{"formula": "LiNbO3-type LiTaO3", "xc": "Boltzmann equation in r²SCAN", "share of the lattice thermal conductivity that is tunnelling between modes at 300 K by the Boltzmann equation in r2SCAN [%]": 6.00, "ratio of the best direction's lattice thermal conductivity to the worst's at 300 K by the Boltzmann equation in r2SCAN": 1.39, "lattice thermal conductivity in its worst direction at 300 K by the Boltzmann equation in r2SCAN [W/(m K)]": 5.95, "mean width of the phonons, as a share of their frequency, at 300 K by the Boltzmann equation in r2SCAN [%]": 2.60, "mean lattice thermal conductivity in r2SCAN at 300 K [W/(m K)]": 6.73, "lab value": "thermal conductivity = 4.4 W/(m K) (trigonal)"}
{"formula": "MoRu7", "sg": "P-6m2", "xc": "r²SCAN", "bulk modulus [GPa]": 329}
{"formula": "Ba4SrO5", "sg": "I4/m", "xc": "r²SCANh, of the electrons alone, at long wavelengths", "birefringence": 0.004, "refractive index": 1.916}
{"formula": "Bi6ZrO12", "sg": "No. 148", "xc": "r²SCAN", "formation energy [eV/atom]": -1.5}
{"formula": "pseudocubic Si3P4", "sg": "No. 215", "case": "(110) face", "xc": "r²SCAN", "surface energy [J/m2]": 1.0}
{"formula": "Cu2ScSe3", "sg": "No. 12", "case": "(100) face", "xc": "r²SCAN", "work function [eV]": 5.6}
{"formula": "Sr3Sc2O5I2", "sg": "No. 139", "xc": "HSE06+D3", "computed least direct gap [eV]": 5.31, "density [g/cm³]": 5.08, "energy above competing phases [meV/atom]": 9}
{"formula": "K3Ta3O6(BO3)2", "sg": "No. 189", "xc": "r²SCAN", "lattice thermal conductivity along a at 300 K by the Boltzmann equation in r2SCAN [W/(m K)]": 1.32, "lattice thermal conductivity along b at 300 K by the Boltzmann equation in r2SCAN [W/(m K)]": 1.32, "lattice thermal conductivity along c at 300 K by the Boltzmann equation in r2SCAN [W/(m K)]": 4.20, "free path beyond which half of the heat is carried at 300 K by the Boltzmann equation in r2SCAN [nm]": 5.1, "mean lattice thermal conductivity with one isotope of each element at 300 K by the Boltzmann equation in r2SCAN [W/(m K)]": 2.30, "share of the heat-carrying phonons' scattering that is by four-phonon collisions at 300 K by the Boltzmann equation in r2SCAN [%]": 21.0}